Relaxed structures from a DFT study of C on Si's site near the interface of Al2O3 on 4H-SiC(0001)

They can include metastable forms and reference structures, such as a clean host or a free molecule. Learned potentials proposed many of the starting structures, and made any amorphous part.

A periodic cell (Al50C76H4O81Si74, charge +1, net moment 1 μB), relaxed in r2SCAN:
285
Lattice="11.0974 0 0 -0.4268 11.0892 0 0.2194 0.2714 24.2736" pbc="T T T"
C 8.168 0.781 0.121
C 10.313 3.064 0.224
C 7.303 3.732 0.214
C 4.271 4.423 0.176
C 6.472 6.641 0.221
C 0.422 8.191 0.209
C 5.573 9.614 0.177
C 0.047 0.075 0.285
C 5.165 1.503 0.313
C 3.413 7.503 0.281
C 8.665 8.897 0.258
C 2.574 10.466 0.28
C 2.203 2.323 0.37
C 1.277 5.22 0.374
C 9.447 5.963 0.43
Si 6.476 0.248 0.802
Si 8.594 2.504 0.794
Si 5.601 3.254 0.845
Si 4.73 6.172 0.768
Si 6.879 8.383 0.79
Si 0.45 1.826 0.884
Si 7.718 5.434 0.906
Si 1.691 7.001 0.876
Si 3.915 9.193 0.905
Si 0.866 9.874 0.888
Si 8.988 10.664 0.857
Si 3.484 1.058 0.983
Si 2.631 4.039 1.002
Si 9.9 7.681 0.993
Si 10.691 4.722 1.057
C 6.459 0.282 2.722
C 8.585 2.509 2.733
C 4.723 6.212 2.707
C 6.894 8.427 2.711
C 3.463 1.046 2.826
C 0.481 1.791 2.778
C 5.594 3.253 2.755
C 2.606 4.013 2.847
C 7.72 5.463 2.796
C 1.738 6.958 2.785
C 9.866 7.694 2.85
C 3.882 9.192 2.777
C 0.907 9.91 2.78
C 9.015 10.655 2.755
C 10.704 4.729 2.888
Si 1.748 0.546 3.421
Si 9.86 1.291 3.396
Si 6.881 2.004 3.379
Si 3.904 2.776 3.438
Si 8.983 4.222 3.441
Si 6.008 4.98 3.393
Si 3.036 5.746 3.421
Si 8.142 7.197 3.422
Si 5.178 7.933 3.36
Si 2.188 8.681 3.427
Si 10.292 9.427 3.424
Si 7.307 10.148 3.377
Si 4.338 10.896 3.414
Si 0.899 3.499 3.464
Si 0.047 6.466 3.47
C 1.752 0.547 5.308
C 9.862 1.294 5.296
C 6.868 1.997 5.301
C 3.892 2.767 5.318
C 0.901 3.502 5.339
C 8.991 4.237 5.327
C 6.009 4.98 5.29
C 3.033 5.732 5.311
C 0.046 6.467 5.345
C 8.133 7.216 5.326
C 5.169 7.934 5.266
C 2.203 8.683 5.33
C 10.298 9.431 5.31
C 7.306 10.151 5.273
C 4.32 10.896 5.296
Si 6.445 0.257 5.945
Si 3.462 1.038 5.927
Si 0.471 1.776 5.942
Si 8.566 2.509 5.936
Si 5.604 3.251 5.928
Si 2.61 4.002 5.944
Si 7.712 5.484 5.934
Si 4.74 6.216 5.925
Si 9.85 7.709 5.939
Si 6.842 8.459 5.948
Si 0.912 9.911 5.941
Si 9.009 10.658 5.919
Si 10.707 4.736 5.954
Si 1.759 6.961 5.955
Si 3.929 9.178 5.952
C 3.462 1.039 7.805
C 0.479 1.772 7.825
C 8.546 2.498 7.821
C 5.614 3.231 7.81
C 2.612 3.996 7.827
C 10.707 4.736 7.834
C 7.714 5.511 7.812
C 4.742 6.204 7.808
C 1.771 6.969 7.834
C 9.832 7.718 7.811
C 0.942 9.895 7.821
C 9.018 10.658 7.8
C 6.403 0.104 7.859
C 6.73 8.562 7.862
C 4.074 9.218 7.875
Si 8.119 0.744 8.448
Si 5.175 1.485 8.433
Si 10.271 2.992 8.449
Si 4.325 4.476 8.45
Si 8.528 8.96 8.444
C 5.588 9.656 8.435
Si 10.737 11.128 8.445
Si 2.19 2.271 8.457
Si 7.3 3.781 8.464
Si 1.331 5.228 8.469
Si 9.423 5.995 8.453
Si 6.419 6.749 8.46
Si 3.502 7.463 8.463
Si 0.463 8.184 8.461
Si 2.66 10.411 8.463
C 5.582 9.653 10.114
C 8.123 0.781 10.33
C 5.173 1.548 10.291
C 10.269 2.983 10.328
C 4.327 4.481 10.342
C 9.447 6.005 10.32
C 6.449 6.704 10.331
C 3.452 7.43 10.347
C 8.57 8.945 10.309
C 10.731 11.112 10.326
C 2.201 2.272 10.365
C 7.319 3.8 10.375
C 1.325 5.2 10.37
C 0.476 8.161 10.351
C 2.609 10.423 10.355
Si 6.403 0.258 10.902
Si 0.477 1.756 10.915
Si 8.55 2.501 10.909
Si 5.625 3.257 10.928
Si 10.683 4.727 10.948
Si 6.857 8.438 10.929
Si 3.902 9.16 10.889
Si 8.996 10.655 10.916
Si 3.497 1.055 10.972
Si 2.625 3.995 10.958
Si 7.772 5.553 11.038
Si 4.759 6.215 10.958
Si 1.749 6.916 10.971
Si 9.848 7.725 10.968
Si 0.913 9.874 10.964
H 0.508 1.711 12.389
H 4.729 6.186 12.448
O 6.182 0.219 12.521
O 10.566 4.685 12.532
O 6.866 8.351 12.535
O 3.846 9.238 12.534
O 9.072 10.742 12.546
O 3.657 1.137 12.647
O 8.435 2.446 12.569
O 5.619 3.182 12.596
O 2.776 4.003 12.637
O 1.819 6.863 12.632
O 9.715 7.917 12.616
O 0.895 9.671 12.607
O 7.949 5.761 12.658
Al 4.284 10.76 13.427
Al 8.049 7.474 13.532
Al 4.022 2.886 13.57
Al 9.388 4.11 13.693
Al 1.947 8.443 13.704
Al 10.137 9.439 13.703
Al 9.565 1.052 13.752
Al 6.919 2.413 13.783
Al 2.556 5.406 13.941
O 10.342 2.622 14.141
O 10.492 11.125 14.403
O 7.953 1.042 14.595
O 5.183 1.975 14.643
O 7.76 3.803 14.592
O 8.642 8.95 14.605
O 2.712 10.083 14.556
O 3.939 4.389 14.73
O 2.856 7.069 14.732
O 0.426 8.721 14.778
Al 1.114 11.059 14.848
O 2.061 1.684 14.864
O 1.268 4.548 14.966
Al 0.724 2.799 15.065
O 9.774 5.251 15.059
O 5.155 10.453 15.102
O 7.607 6.843 15.223
Al 7.95 5.168 15.73
Al 6.683 11.175 15.763
Al 0.145 5.496 15.988
Al 3.825 9.605 16.035
Al 4.747 1.385 16.238
Al 8.134 8.393 16.216
Al 4.448 4.398 16.418
Al 2.843 7.161 16.492
O 10.968 2.385 16.635
Al 0.367 8.611 16.61
O 0.597 10.675 16.595
O 0.981 6.887 16.652
O 6.238 4.385 16.753
O 4.536 8.001 16.807
O 2.313 8.882 16.835
O 6.402 1.372 16.894
O 7.356 10.016 16.897
O 3.472 11.117 16.986
O 4.054 2.777 17.131
O 9.693 8.461 17.143
O 8.885 5.069 17.32
O 3.259 5.534 17.268
Al 0.242 0.932 17.552
O 0.346 4.698 17.638
Al 6.854 2.945 17.682
O 7.289 7.443 17.71
Al 10.038 3.567 17.751
Al 1.933 10.443 17.834
O 8.533 2.615 18.075
Al 5.626 7.775 18.193
O 1.853 1.096 18.366
Al 1.878 5.173 18.409
Al 8.645 6.482 18.36
O 9.667 11.216 18.543
Al 3.279 2.12 18.575
O 0.575 9.068 18.608
Al 7.11 10.313 18.678
O 5.538 9.474 18.888
Al 9.892 9.083 18.969
O 10.627 2.619 19.24
O 2.378 3.559 19.204
O 2.697 9.988 19.333
Al 9.153 1.458 19.395
O 6.166 3.453 19.35
O 9.82 7.247 19.423
O 4.599 1.182 19.47
O 5.357 6.454 19.506
O 7.366 0.812 19.556
O 8.18 9.305 19.608
O 1.69 6.437 19.679
Al 4.303 10.465 19.669
O 8.134 5.511 19.767
Al 1.775 8.421 19.824
Al 6.475 5.109 19.934
Al 1.011 2.837 20.111
Al 5.93 2.036 20.441
O 3.368 8.123 20.614
Al 9.43 6.287 20.921
O 1.519 1.361 21.038
Al 4.424 6.883 21.042
O 10.2 9.692 20.955
O 9.621 1.152 21.201
O 0.682 4.177 21.193
Al 1.507 5.812 21.422
Al 8.508 9.182 21.401
O 4.503 10.326 21.436
Al 11.16 0.254 21.481
O 1.36 9.102 21.516
O 4.428 2.55 21.602
O 3.421 5.467 21.602
O 11.023 6.84 21.738
O 8.277 7.395 21.715
O 7.206 2.334 21.792
O 6.439 5.139 21.779
O 5.715 7.873 21.856
O 9.247 4.689 22.02
Al 3.02 9.325 22.037
O 7.263 10.356 21.969
Al 2.991 1.438 22.116
Al 8.26 0.938 22.374
Al 7.654 3.952 22.515
Al -0.013 8.523 22.518
Al 5.747 9.594 22.481
Al 3.946 4.06 22.608
Al 6.876 6.779 22.563
Al 10.84 4.198 22.732
O 2.749 10.957 23.04
O 0.387 0.347 23.143
O 3.504 8.042 23.136
O 9.359 9.145 23.122
O 2.604 2.813 23.175
O 1.224 5.255 23.227
H 5.359 1.77 23.492
H 9.717 6.284 23.616

A periodic cell (Al50C76H4O81Si74, charge -1, net moment 1 μB), relaxed in r2SCAN:
285
Lattice="11.0974 0 0 -0.4268 11.0892 0 0.2194 0.2714 24.2736" pbc="T T T"
C 8.179 0.788 0.142
C 10.338 3.105 0.245
C 7.318 3.737 0.245
C 4.288 4.449 0.174
C 6.491 6.662 0.196
C 0.462 8.224 0.166
C 5.603 9.616 0.236
C 0.038 0.127 0.315
C 5.182 1.512 0.315
C 3.472 7.543 0.31
C 8.685 8.912 0.283
C 2.223 2.344 0.357
C 1.305 5.264 0.402
C 9.469 5.987 0.44
C 2.641 10.403 0.537
Si 6.492 0.259 0.816
Si 8.617 2.516 0.806
Si 5.607 3.264 0.848
Si 4.757 6.194 0.764
Si 6.906 8.4 0.812
Si 0.469 1.862 0.895
Si 7.736 5.453 0.899
Si 1.729 7.041 0.864
Si 0.889 9.92 0.862
Si 9.002 10.686 0.893
Si 3.492 1.054 0.954
Si 2.647 4.059 1
Si 9.93 7.709 0.984
Si 3.963 9.201 1.003
Si 10.716 4.754 1.074
C 6.471 0.3 2.745
C 8.605 2.523 2.749
C 4.747 6.228 2.717
C 6.915 8.433 2.74
C 3.479 1.074 2.832
C 0.499 1.817 2.796
C 5.607 3.268 2.765
C 7.737 5.48 2.799
C 1.766 6.992 2.785
C 0.903 9.932 2.791
C 9.017 10.666 2.791
C 2.623 4.034 2.853
C 10.725 4.754 2.906
C 9.895 7.713 2.852
C 3.923 9.198 2.862
Si 1.763 0.567 3.422
Si 9.876 1.307 3.41
Si 6.895 2.022 3.387
Si 3.915 2.795 3.443
Si 9 4.241 3.445
Si 6.025 4.995 3.396
Si 3.055 5.769 3.419
Si 8.168 7.213 3.428
Si 5.205 7.941 3.398
Si 2.202 8.711 3.441
Si 10.303 9.447 3.438
Si 7.314 10.162 3.398
Si 4.349 10.923 3.435
Si 0.918 3.521 3.474
Si 0.074 6.492 3.474
C 1.766 0.563 5.319
C 9.876 1.309 5.313
C 6.883 2.014 5.315
C 3.905 2.786 5.331
C 9.006 4.253 5.338
C 6.026 4.994 5.301
C 3.048 5.751 5.319
C 8.154 7.229 5.34
C 5.191 7.943 5.3
C 2.213 8.702 5.35
C 10.309 9.445 5.329
C 7.315 10.165 5.298
C 4.333 10.918 5.321
C 0.916 3.519 5.353
C 0.065 6.486 5.356
Si 3.475 1.056 5.938
Si 8.58 2.524 5.945
Si 5.618 3.266 5.936
Si 7.728 5.498 5.943
Si 4.757 6.227 5.939
Si 9.021 10.671 5.933
Si 6.458 0.274 5.96
Si 0.487 1.79 5.95
Si 2.626 4.021 5.951
Si 10.723 4.753 5.96
Si 1.776 6.979 5.965
Si 9.868 7.722 5.951
Si 6.862 8.47 5.967
Si 3.944 9.194 5.963
Si 0.924 9.927 5.952
C 3.47 1.056 7.819
C 0.488 1.786 7.837
C 8.557 2.513 7.834
C 5.625 3.245 7.823
C 2.622 4.013 7.839
C 10.717 4.752 7.845
C 7.725 5.525 7.826
C 4.753 6.215 7.825
C 1.781 6.984 7.848
C 9.844 7.731 7.827
C 0.952 9.912 7.836
C 9.03 10.672 7.817
C 6.415 0.121 7.875
C 6.744 8.576 7.883
C 4.085 9.233 7.889
Si 5.186 1.496 8.441
C 5.606 9.667 8.445
Si 8.131 0.755 8.458
Si 2.2 2.284 8.463
Si 10.282 3.005 8.455
Si 7.31 3.792 8.475
Si 4.337 4.487 8.459
Si 1.341 5.242 8.477
Si 9.435 6.007 8.465
Si 6.432 6.761 8.473
Si 3.515 7.477 8.472
Si 0.475 8.199 8.472
Si 8.542 8.972 8.459
Si 2.673 10.424 8.47
Si -0.349 11.141 8.457
C 5.594 9.666 10.136
C 8.132 0.79 10.342
C 5.179 1.561 10.302
C 10.275 2.996 10.337
C 9.454 6.016 10.338
C 6.458 6.715 10.347
C 8.579 8.954 10.327
C 10.737 11.125 10.344
C 2.206 2.285 10.374
C 7.326 3.809 10.393
C 4.334 4.494 10.354
C 1.329 5.213 10.382
C 3.46 7.445 10.36
C 0.482 8.176 10.367
C 2.617 10.435 10.364
Si 6.408 0.278 10.91
Si 0.482 1.772 10.923
Si 8.557 2.509 10.915
Si 5.627 3.268 10.936
Si 6.861 8.452 10.94
Si 3.911 9.179 10.895
Si 9.001 10.665 10.928
Si 3.5 1.067 10.973
Si 2.629 4.008 10.96
Si 10.684 4.739 10.961
Si 7.774 5.565 11.048
Si 4.764 6.229 10.965
Si 1.755 6.931 10.973
Si 9.852 7.739 10.983
Si 0.922 9.892 10.975
H 0.511 1.731 12.399
O 6.194 0.263 12.538
O 10.558 4.678 12.545
H 4.73 6.195 12.457
O 6.868 8.361 12.549
O 3.863 9.259 12.542
O 3.652 1.143 12.649
O 8.442 2.437 12.578
O 5.613 3.18 12.608
O 2.776 4.009 12.639
O 1.817 6.874 12.635
O 9.715 7.923 12.635
O 0.918 9.697 12.621
O 9.07 10.741 12.563
O 7.946 5.768 12.674
Al 4.299 10.777 13.444
Al 4.012 2.878 13.571
Al 8.031 7.473 13.558
Al 9.37 4.104 13.702
Al 1.962 8.449 13.703
Al 10.111 9.431 13.732
Al 9.555 1.051 13.769
Al 6.906 2.38 13.775
Al 2.557 5.405 13.942
O 10.33 2.619 14.166
O 10.474 11.116 14.431
O 7.943 1.033 14.609
O 5.144 1.943 14.648
O 7.737 3.788 14.577
O 8.626 8.925 14.637
O 2.723 10.076 14.569
O 3.922 4.369 14.739
O 2.869 7.067 14.72
O 0.434 8.72 14.775
Al 1.112 11.031 14.838
O 2.043 1.665 14.866
O 1.255 4.551 14.95
Al 0.722 2.799 15.077
O 9.741 5.249 15.068
O 5.172 10.434 15.099
O 7.56 6.836 15.247
Al 7.876 5.151 15.727
Al 6.679 11.17 15.792
Al 0.129 5.513 15.958
Al 3.853 9.59 16.044
Al 4.706 1.376 16.258
Al 8.085 8.383 16.266
Al 4.425 4.379 16.43
Al 2.887 7.164 16.483
O 1.008 6.878 16.627
Al 0.389 8.605 16.609
O 0.619 10.637 16.589
O 11.002 2.406 16.657
O 6.209 4.342 16.71
O 4.567 8.005 16.752
O 6.358 1.348 16.886
O 2.338 8.868 16.863
O 7.393 10.039 16.922
O 3.48 11.084 17.006
O 9.699 8.453 17.124
O 4.026 2.764 17.165
O 3.249 5.529 17.248
O 8.777 5.06 17.313
Al 0.264 0.912 17.499
Al 6.841 2.908 17.64
O 0.273 4.732 17.597
Al 9.963 3.592 17.715
O 7.215 7.502 17.79
O 8.514 2.546 17.93
Al 1.946 10.437 17.865
O 1.856 1.078 18.332
Al 1.821 5.205 18.349
Al 5.425 7.782 18.328
Al 8.516 6.436 18.392
O 10.123 0.22 18.513
Al 3.228 2.137 18.623
O 0.603 8.984 18.582
Al 7.165 10.303 18.718
Al 9.938 8.933 18.924
O 5.58 9.55 18.913
O 2.284 3.597 19.145
O 10.437 2.824 19.3
O 6.206 3.361 19.316
Al 9.145 1.48 19.373
O 5.519 6.226 19.448
O 9.76 7.182 19.401
O 2.617 10.019 19.44
O 4.552 1.15 19.533
O 3.745 7.845 19.523
O 7.369 0.822 19.551
O 1.615 6.416 19.637
Al 1.972 8.282 19.635
O 8.345 9.396 19.668
Al 4.266 10.413 19.73
O 8.195 5.375 19.791
Al 6.552 4.952 19.986
Al 0.849 3.065 20.08
Al 5.945 1.988 20.429
Al 4.43 6.832 20.756
Al 9.381 6.232 20.932
O 1.312 1.632 20.957
O 9.576 1.037 21.148
O 10.462 9.654 21.121
O 0.651 4.358 21.203
Al 1.462 6.009 21.438
Al 11.219 0.339 21.525
O 4.372 2.682 21.519
O 1.749 8.366 21.472
Al 8.569 9.187 21.469
O 4.42 10.151 21.482
O 3.394 5.605 21.58
O 8.217 7.384 21.665
O 5.626 7.746 21.748
O 7.186 2.272 21.817
O 6.463 5.042 21.806
O 10.885 6.812 21.767
Al 2.852 1.623 21.918
O 7.2 10.255 22.006
O 9.225 4.656 22.069
Al 2.867 9.546 22.256
O 2.122 11.079 22.337
Al 8.261 0.851 22.384
Al 6.826 6.729 22.516
Al 0.039 8.471 22.454
Al 7.665 3.882 22.564
Al 3.924 4.159 22.584
Al 5.639 9.428 22.552
Al 10.857 4.285 22.761
O 9.359 9.093 23.149
O 11.126 0.542 23.198
O 2.596 2.885 23.159
O 1.241 5.352 23.244
O 3.733 8.346 23.216
H 5.37 1.778 23.493
H 9.736 6.309 23.625

A periodic cell (Al50C76H4O81Si74, charge -2), relaxed in r2SCAN:
285
Lattice="11.0974 0 0 -0.4268 11.0892 0 0.2194 0.2714 24.2736" pbc="T T T"
C 8.191 0.772 0.149
C 10.343 3.091 0.234
C 7.319 3.717 0.248
C 4.289 4.421 0.173
C 6.495 6.642 0.202
C 0.465 8.199 0.18
C 5.607 9.593 0.239
C 0.045 0.104 0.314
C 5.188 1.481 0.305
C 3.476 7.504 0.302
C 8.69 8.897 0.288
C 2.65 10.333 0.262
C 2.232 2.3 0.35
C 1.311 5.234 0.409
C 9.471 5.968 0.446
Si 6.5 0.236 0.806
Si 8.623 2.497 0.8
Si 5.606 3.231 0.839
Si 4.756 6.171 0.763
Si 6.905 8.383 0.81
Si 0.935 9.903 0.839
Si 3.486 0.949 0.877
Si 0.472 1.838 0.883
Si 7.737 5.433 0.898
Si 1.737 7.013 0.868
Si 9.013 10.668 0.897
Si 2.651 4.019 0.994
Si 9.936 7.691 0.984
Si 3.932 9.194 0.968
Si 10.719 4.732 1.072
C 6.475 0.276 2.743
C 4.75 6.201 2.719
C 6.917 8.412 2.741
C 3.477 1.028 2.784
C 0.5 1.795 2.792
C 8.609 2.504 2.75
C 5.608 3.241 2.76
C 2.625 4.004 2.85
C 7.738 5.458 2.802
C 1.767 6.965 2.792
C 3.92 9.172 2.84
C 0.909 9.911 2.776
C 9.02 10.646 2.796
C 10.726 4.732 2.907
C 9.896 7.691 2.856
Si 1.769 0.54 3.403
Si 9.879 1.286 3.405
Si 6.897 1.997 3.378
Si 3.913 2.75 3.414
Si 9.002 4.22 3.442
Si 6.024 4.969 3.392
Si 3.058 5.741 3.414
Si 8.168 7.192 3.425
Si 5.2 7.922 3.383
Si 2.205 8.69 3.428
Si 10.312 9.428 3.427
Si 7.316 10.141 3.394
Si 4.346 10.895 3.414
Si 0.919 3.496 3.467
Si 0.074 6.471 3.471
C 1.768 0.543 5.31
C 9.877 1.29 5.313
C 6.885 1.993 5.313
C 3.905 2.758 5.316
C 9.007 4.234 5.339
C 6.026 4.972 5.301
C 3.05 5.728 5.318
C 8.154 7.209 5.341
C 5.19 7.923 5.295
C 2.214 8.682 5.346
C 10.312 9.425 5.325
C 7.316 10.145 5.298
C 4.333 10.896 5.31
C 0.917 3.499 5.351
C 0.065 6.466 5.357
Si 3.475 1.033 5.927
Si 0.489 1.769 5.944
Si 8.581 2.505 5.941
Si 5.616 3.243 5.926
Si 2.628 3.996 5.941
Si 7.728 5.478 5.94
Si 4.758 6.208 5.932
Si 9.869 7.704 5.946
Si 0.926 9.908 5.944
Si 9.023 10.651 5.927
Si 6.457 0.253 5.952
Si 10.724 4.733 5.957
Si 1.777 6.959 5.958
Si 6.86 8.45 5.961
Si 3.944 9.174 5.954
C 3.47 1.039 7.814
C 0.489 1.769 7.835
C 8.556 2.497 7.834
C 5.623 3.227 7.819
C 2.623 3.994 7.834
C 10.718 4.735 7.845
C 7.725 5.508 7.826
C 4.753 6.198 7.824
C 1.782 6.967 7.846
C 9.843 7.715 7.826
C 0.952 9.895 7.834
C 9.03 10.655 7.815
C 6.413 0.104 7.871
C 6.743 8.559 7.881
C 4.085 9.216 7.886
Si 5.185 1.479 8.437
C 5.605 9.65 8.441
Si 8.13 0.739 8.454
Si 2.2 2.268 8.459
Si 10.282 2.988 8.454
Si 7.309 3.776 8.472
Si 4.337 4.47 8.455
Si 1.343 5.225 8.473
Si 9.434 5.992 8.463
Si 6.432 6.745 8.471
Si 3.515 7.461 8.469
Si 0.475 8.181 8.469
Si 8.542 8.956 8.457
Si 2.673 10.408 8.466
Si 10.748 11.124 8.454
C 5.593 9.652 10.134
C 8.13 0.777 10.34
C 5.178 1.548 10.3
C 10.273 2.983 10.338
C 9.453 6.005 10.337
C 6.458 6.702 10.348
C 8.579 8.943 10.328
C 10.735 11.112 10.343
C 2.206 2.273 10.373
C 7.323 3.797 10.393
C 4.333 4.48 10.352
C 1.33 5.201 10.381
C 3.46 7.432 10.358
C 0.482 8.161 10.366
C 2.617 10.423 10.362
Si 6.405 0.263 10.907
Si 0.481 1.759 10.921
Si 8.553 2.497 10.917
Si 5.624 3.255 10.939
Si 6.861 8.439 10.94
Si 3.909 9.166 10.895
Si 8.999 10.655 10.931
Si 3.5 1.055 10.973
Si 2.628 3.997 10.962
Si 10.685 4.728 10.959
Si 4.763 6.215 10.962
Si 1.755 6.919 10.976
Si 9.851 7.729 10.987
Si 0.921 9.878 10.972
Si 7.776 5.554 11.051
H 0.508 1.721 12.397
O 6.188 0.241 12.532
O 10.56 4.681 12.543
H 4.728 6.182 12.454
O 6.869 8.35 12.549
O 3.859 9.246 12.541
O 3.653 1.136 12.647
O 8.432 2.427 12.578
O 5.605 3.174 12.611
O 2.773 4.009 12.643
O 1.822 6.867 12.64
O 9.713 7.922 12.639
O 0.912 9.68 12.615
O 9.065 10.742 12.565
O 7.958 5.76 12.677
Al 4.296 10.765 13.445
Al 3.991 2.875 13.586
Al 8.036 7.482 13.572
Al 9.366 4.137 13.708
Al 1.956 8.461 13.712
Al 10.121 9.436 13.742
Al 9.552 1.065 13.766
Al 6.904 2.397 13.789
Al 2.561 5.426 13.945
O 10.322 2.64 14.164
O 10.493 11.136 14.41
O 7.939 1.044 14.614
O 7.736 3.808 14.579
O 8.631 8.935 14.647
O 2.718 10.104 14.553
O 5.142 1.958 14.657
O 3.919 4.385 14.745
O 2.879 7.094 14.725
O 2.054 1.721 14.836
O 0.428 8.715 14.784
Al 1.127 11.082 14.842
O 1.25 4.588 14.949
Al 0.717 2.839 15.071
O 9.741 5.275 15.073
O 5.182 10.428 15.087
O 7.55 6.852 15.253
Al 7.857 5.168 15.744
Al 6.669 11.187 15.802
Al 0.128 5.547 15.967
Al 3.856 9.622 16.049
Al 4.704 1.423 16.278
Al 8.082 8.406 16.288
Al 4.424 4.413 16.441
Al 2.896 7.206 16.492
O 1.023 6.9 16.648
Al 0.392 8.629 16.63
O 0.625 10.684 16.578
O 11.015 2.447 16.652
O 6.213 4.364 16.711
O 4.563 8.053 16.799
O 2.331 8.908 16.834
O 6.356 1.373 16.89
O 7.376 10.057 16.936
O 3.47 11.124 16.971
O 9.7 8.472 17.139
O 4.029 2.804 17.185
O 3.26 5.575 17.247
O 8.77 5.096 17.318
Al 0.274 0.955 17.503
O 0.265 4.774 17.604
Al 6.846 2.929 17.659
Al 9.952 3.628 17.712
O 7.201 7.527 17.808
O 8.519 2.567 17.914
Al 1.955 10.476 17.852
O 1.868 1.12 18.325
Al 1.816 5.287 18.347
Al 8.505 6.465 18.41
Al 5.409 7.83 18.393
O 10.127 0.259 18.492
O 0.612 9.016 18.582
Al 3.225 2.186 18.654
Al 7.165 10.339 18.741
Al 9.956 8.95 18.962
O 5.58 9.599 18.989
O 2.281 3.67 19.121
O 10.42 2.885 19.294
O 6.202 3.389 19.326
Al 9.184 1.499 19.4
O 9.768 7.19 19.408
O 2.617 10.059 19.41
O 4.555 1.165 19.544
O 5.491 6.271 19.498
O 7.392 0.865 19.556
O 1.635 6.489 19.646
O 3.762 7.931 19.603
Al 1.98 8.362 19.719
O 8.35 9.418 19.665
O 8.175 5.403 19.799
Al 4.235 10.416 19.832
Al 6.529 4.988 20.006
Al 0.83 3.185 20.054
Al 5.968 1.998 20.434
Al 4.414 6.899 20.839
O 1.297 1.8 20.939
Al 9.385 6.244 20.942
O 9.663 1.021 21.139
O 10.461 9.63 21.106
O 0.624 4.466 21.175
Al 0.33 0.312 21.543
O 4.374 2.679 21.514
Al 1.471 6.093 21.46
Al 8.593 9.218 21.472
O 3.399 5.614 21.597
O 1.754 8.379 21.552
O 4.347 10.268 21.611
O 8.229 7.407 21.666
O 7.227 2.286 21.812
O 6.465 5.07 21.824
O 10.872 6.826 21.793
O 5.665 7.82 21.754
Al 2.825 1.607 21.858
O 7.219 10.293 22
O 1.806 11.032 21.967
O 9.222 4.669 22.073
Al 8.353 0.867 22.377
Al 6.838 6.765 22.52
Al 0.052 8.476 22.454
Al 5.649 9.49 22.55
Al 7.667 3.896 22.566
Al 3.91 4.146 22.581
Al 2.8 9.701 22.596
Al 10.863 4.303 22.748
O 11.056 0.547 23.205
O 2.603 2.833 23.152
O 1.255 5.339 23.248
O 3.698 8.224 23.183
O 9.368 9.096 23.158
H 5.399 1.746 23.482
H 9.737 6.299 23.632
